{"formula": "Mg2CdSe3", "sg": "Cc", "xc": "an optimally tuned hybrid (PBE-based, with a spin-orbit correction)", "excess of the minimum direct energy gap over E_g as predicted by the optimally tuned hybrid [eV]": 0.00}
{"formula": "Gd₂AgSi₃", "sg": "Fddd", "xc": "r2SCAN+rVV10", "remark": "the magnetic order is undecided", "net spin moment [μB per atom]": 0.00}
{"formula": "CaV₂O₆", "sg": "C2/m", "xc": "HSE06", "calculated smallest direct gap [eV]": 4.53}
{"formula": "Ag16BiIn15Se16S16", "sg": "C2", "case": "(021) surface", "xc": "r2SCAN", "surface energy per unit area [J/m^2]": 0.39}
{"formula": "LiPtBi", "sg": "F-43m", "xc": "r2SCAN", "cell volume per atom [Å³ per atom]": 21.2}
{"formula": "BiInTe", "sg": "Pnma", "case": "(100) facet, atoms: as cut", "xc": "r2SCAN+rVV10", "semilocal ionization energy [eV]": 4.75, "electron affinity (semilocal DFT) [eV]": 4.00}
{"formula": "PrSc15In16S48", "sg": "P1", "xc": "HSE06+D3", "E_form [eV atom⁻¹]": -1.42}
{"formula": "Ca4B6O13", "sg": "I-43m", "xc": "r2SCAN", "cell volume per atom [Å³ per atom]": 10.7}